Computed values

BiSbTe₃ (space group P2/m), C(Bi) center, ordered compound, μ_i set to the pure elements by rev-vdW-DF2 with HSE06 band edges (remark: an unsure finite-size correction; not checked against measurements) → formation energy with Fermi level in mid gap 4.50 eV, most stable charge with Fermi level in mid gap 0.00 e
MgAl₂O₄ spinel, Zr(Mg) center, μ_i = μ_i(pure element) for every species by rev-vdW-DF2 with HSE06 band edges (remark: not checked against measurements) → formation energy with Fermi level in mid gap 0.41 eV, most stable charge with Fermi level in mid gap 2 e
ZrSiO4 (space group I41/amd), interstitial Mo, with the pure elements as reservoirs by r²SCAN with HSE06 band edges (remark: a lower state may be missing; not checked against measurements) → formation energy with Fermi level in mid gap 4.69 eV, most stable charge with Fermi level in mid gap 2 e
Al2SbAs (space group P-4m2), Zr on Al's site, an ordered alloy, with the pure elements as reservoirs by r²SCAN+rVV10 with HSE06 band edges (remark: not checked against measurements) → formation energy with Fermi level in mid gap 0.64 eV, most stable charge with Fermi level in mid gap 1 e
Bi3SbTe6 (space group R-3m), interstitial Ag, an ordered alloy, with the pure elements as reservoirs by r²SCAN+rVV10 with HSE06 band edges (remark: a lower state may be missing; not checked against measurements) → formation energy with Fermi level in mid gap 0.37 eV, most stable charge with Fermi level in mid gap 1 e
rhombohedral MoS₂, vanadium substitutional on molybdenum, μ_i = μ_i(pure element) for every species by rev-vdW-DF2 with HSE06 band edges (remark: not checked against measurements) → formation energy with Fermi level in mid gap -0.50 eV, most stable charge with Fermi level in mid gap -1 e
Aurivillius-phase SrBi2Ta2O9 (space group Cmc21), Be on Bi's site, with the pure elements as reservoirs by r²SCAN with HSE06 band edges (remark: not checked against measurements) → formation energy with Fermi level in mid gap -1.05 eV, most stable charge with Fermi level in mid gap -1 e
ferroelectric LiTaO₃, Cu(Ta) center, μ_i = μ_i(pure element) for every species by HSE (remark: a hybrid suits this metal reservoir poorly; not checked against measurements) → formation energy with Fermi level in mid gap 9.95 eV, most stable charge with Fermi level in mid gap -3 e, formation energy with Fermi level at valence band top (charge +4) 7.73 eV, formation energy with Fermi level at valence band top (charge +3) 8.44 eV, formation energy with Fermi level at valence band top (charge +2) 9.46 eV, formation energy with Fermi level at valence band top (charge -2) 15.86 eV
ferroelectric LiNbO₃, Fᵢ center, μ_i = μ_i(pure element) for every species by rev-vdW-DF2 with HSE06 band edges (remark: a lower state may be missing; not checked against measurements) → formation energy with Fermi level in mid gap -0.41 eV, most stable charge with Fermi level in mid gap -1 e
ordered Ga₀.₇₅Al₀.₂₅P (space group P4̄3m), Ir(Al) center, ordered compound, μ_i set to the pure elements by HSE (remark: a hybrid suits this metal reservoir poorly; not checked against measurements) → formation energy with Fermi level in mid gap 2.48 eV, most stable charge with Fermi level in mid gap -1 e, formation energy with Fermi level at valence band top (charge +2) 1.31 eV, formation energy with Fermi level at valence band top (charge -1) 3.63 eV, formation energy with Fermi level at valence band top (charge -2) 5.73 eV
c-BN, Er substitutional on B, μ_i = μ_i(pure element) for every species by rev-vdW-DF2 with HSE06 band edges (remark: not converged with the cell's size; the guest's 4f shell is frozen; not checked against measurements) → formation energy with Fermi level in mid gap 9.50 eV, most stable charge with Fermi level in mid gap 0.00 e
ordered Mg₀.₇₅Cd₀.₂₅Te (space group P4̄3m), Bi(Te) center, ordered compound, μ_i set to the pure elements by HSE (remark: not checked against measurements) → formation energy with Fermi level in mid gap 2.51 eV, most stable charge with Fermi level in mid gap -1 e, formation energy with Fermi level at valence band top (charge +3) 1.68 eV, formation energy with Fermi level at valence band top (charge +2) 1.83 eV, formation energy with Fermi level at valence band top (charge +1) 2.21 eV, formation energy with Fermi level at valence band top (charge 0) 2.75 eV
InAl3P4 (space group P-43m), S on P's site, an ordered alloy, with the pure elements as reservoirs by rev-vdW-DF2 with HSE06 band edges (remark: not checked against measurements) → formation energy with Fermi level in mid gap -0.59 eV, most stable charge with Fermi level in mid gap 1 e
rhombohedral AlF₃, Er(Al) center, μ_i = μ_i(pure element) for every species by rev-vdW-DF2 with HSE06 band edges (remark: not converged with the cell's size; the guest's 4f shell is frozen; not checked against measurements) → formation energy with Fermi level in mid gap -0.74 eV, most stable charge with Fermi level in mid gap 0.00 e
rhombohedral BaTiO3 (space group R3m), Fe on Ti's site, with the pure elements as reservoirs by r²SCAN with HSE06 band edges (remark: not checked against measurements) → formation energy with Fermi level in mid gap 5.91 eV, most stable charge with Fermi level in mid gap -1 e
wurtzite CdS, Liᵢ center, μ_i = μ_i(pure element) for every species by rev-vdW-DF2 with HSE06 band edges (remark: a lower state may be missing; not checked against measurements) → formation energy with Fermi level in mid gap -1.48 eV, most stable charge with Fermi level in mid gap 1 e